DFT results

Task: estimate the r2SCAN with half a core hole result for an O atom (of a hydroxyl; neighbours Zn at 2.02 Å (which has 4 O), Ga at 2.16 Å (5 O), In at 2.32 Å (6 O); H at 0.991 Å; 0.99 Å from the defect) at interstitial H (charge +1; as a hydroxyl; nearest metals Zn at 2.4 Å, Zn at 2.5 Å, In at 2.6 Å, Ga at 2.9 Å and In at 3.0 Å) in amorphous InGaZnO4 (cooled at 3 K/ps) (remark: such values missed their lab check; a learned potential made the glass; includes a lasting rearrangement of the glass).
Answer: O K-edge XANES onset shift (same atom, with defect minus without) 1.70 eV and ΔE$_{centroid}$ (O K-edge XAS, relative to the same atom without the defect) 1.33 eV

Task: estimate the transition-state theory on optB88-vdW//r2SCAN+rVV10 result for the reaction Mo(NMe2)3* + H2 → MoH(NMe2)2* + HNMe2 on amorphous SiO2 with 4.1 OH per nm², carrying the product of O-H* + Mo(NMe2)4 → O-Mo(NMe2)3* + HNMe2 (1.45 nm² cell, gas at 10 Pa) (remark: not checked against measurements; a structure isn't fully relaxed; one patch of a glass that a learned potential made; the adsorbed molecule has a nearly broken bond; the slab has a lower form).
Answer: Arrhenius E$_a$ of the reaction from the adsorbed state at 250 °C 1.06 eV and log k (base 10, k in s⁻¹) for the surface reaction from the adsorbed state at 250 °C 3.6